DyBi<sub>2</sub>O<sub>4</sub>I (P4/mmm), Bi on the Dy site (Bi<sub>Dy</sub>) | r²SCAN with HSE06 band edges (remark: further charges may be stable; 4f levels left out) | transition level above valence band (+2/+1): 0.11 eV | transition level below conduction band (+2/+1): 2.06 eV | transition level above valence band (+1/0): 0.16 eV | transition level below conduction band (+1/0): 2.01 eV